DFT results

According to BEEF-vdW, ordered Hf2In0.5Ga0.5C (C2/m) has a density of states within about 0.4 eV of the Fermi level of 0.294 states/eV per atom.
According to r2SCAN+D3(BJ), a nanosheet of TaMoSe4 (Cm) (2-layer) has a mean distance to the nearest neighbour of 2.546 Å, a height between the outermost atoms of 9.840 Å and a mean spacing of the layers of 6.441 Å.
At the SCAN level, ordered BaPbHf0.5Zr1.5O6 (P-4m2) (remark: doubtful) shows a hole mass (harmonic mean over directions) of 1.582 m_e.
According to r²SCAN, the (10-10) surface plane of CaMgIn (P-62m) (13.8 Å thick film) has a calculated band gap of 0.00 eV.
According to r²SCAN, substitutional arsenic on the nitrogen site (AsN) (site 2 of 6) in TaW4MoN6 (P3m1) (site fraction 1/24) has a lattice constant a of 3.003 Å, a lattice constant c of 18.72 Å, a mean distance from the doped site to its 4 nearest neighbours of 2.538 Å and a change in volume per atom of 2.328 %.
At the GGA-PBEsol level, Zn2SnSe2S2 (P2) shows an onset of strong absorption (10 per μm) of 2.128 eV, a reflectance at 589 nm of 27.97 %, a refractive index at 589 nm of 3.174, an extinction coefficient at 589 nm of 0.450, a refractive index at 193 nm of 2.210 and an extinction coefficient at 193 nm of 2.199.
At the HSE12s level, the (11-20) surface of ZrV3C4 (R-3m) (4.5 Å film) (remark: doubtful: it includes the strain energy of another functional's geometry) shows a surface energy of 3.26 J/m².
At the HSE level, a neutral zirconium vacancy defect (VZr) (site 3 of 3) in ordered Hf0.25Zr0.75Sb0.5As0.5 (P3m1) (32 atoms per supercell) shows a density of states within about 0.4 eV of the Fermi level of 0.359 states/eV per atom.
According to GGA-PBEsol, CaLa2Ag6 (P6/mmm) has a formation energy of -0.25 eV per atom.
At the r²SCAN level, a neutral gallium vacancy defect (VGa) in ordered MgIn0.5Ga0.5 (P4/mmm) (32 atoms per supercell) shows a mean outward shift of the defect site's first shell of neighbours of -0.019 Å and a largest shift of a host atom of 0.147 Å.
According to r2SCAN+D3(BJ), a sheet of TiMo4S8Se2 (Cm) (2 layers) has a mean distance to the nearest neighbour of 2.413 Å, a height between the outermost atoms of 9.398 Å and a mean spacing of the layers of 6.129 Å.
According to r²SCAN, LaRhPdSbAs (P4/nmm) has a calculated band gap of 0.00 eV.
According to GGA-PBEsol, a nanosheet of ordered Hf0.4Zr0.6S1.4Se0.6 (remark: doubtful: it relaxed to a cell whose proportions differ from the given one's by over 8%) has an ionization energy of 5.88 eV.
At the HSE level, ordered Hf0.2Zr0.3Ti0.5Zn (I4mm) (remark: doubtful: it includes the strain energy of another functional's geometry) shows a formation energy of -0.20 eV per atom.
According to TM, Cu2HgGeS3Se (Cm) (remark: doubtful: the gap is so narrow that the bands may be crossed or inverted) has a calculated band gap of 0.13 eV.
At the WC level, a neutral iron-on-magnesium antisite defect (FeMg) in MgFeAlO4 (Imma) (28 atoms per supercell) shows a calculated gap between filled and empty levels of 0.000 eV.
At the r²SCAN level, the (110) surface plane of CrTaC2 (P4/mmm) (10.8 Å thick film) shows a magnetic moment of 0.60 μB per atom.
According to GGA-PBEsol, substitutional gallium on the aluminum site (GaAl) in TiAlN2 (I-42d) (site fraction 1/8) has a density of states within about 0.4 eV of the Fermi level of 0.538 states/eV per atom.
At the GGA-PBEsol level, the (10-10) surface plane of RuCo3 (P-3m1) (8.9 Å thick film) shows a magnetic moment of 1.22 μB per atom.
At the r²SCAN level, Zn substituting for Au (site 4 of 5) in Sr4Au5Ge3 (Cm) (1 in 15) shows a density of states within about 0.4 eV of the Fermi level of 0.302 states/eV per atom.
According to r²SCAN, substitutional sulfur on the phosphorus site (SP) (site 2 of 5) in In5AlP5Sb (P3m1) (site fraction 1/15) (remark: doubtful) has a substitution energy of 0.29 eV.
According to BEEF-vdW, the (100) surface of CaAuInGa (C2/m) (5.2 Å film) has a work function of 3.43 eV.
According to DFT-LDA, ZrTa3C4 (R-3m) has a density of states within about 0.4 eV of the Fermi level of 0.300 states/eV per atom.
At the rev-vdW-DF2 level, the (001) surface plane of RuBiAs (P21/c) (9.0 Å thick film) shows a density of states within about 0.2 eV of the Fermi level of 0.656 states/eV per atom.